CsAgSe in P63/mmc / HSE06+D3 / E_f -0.8 eV per atom
Fe2Mn2N in P4/mmm / r²SCAN / E_f -0.2 eV per atom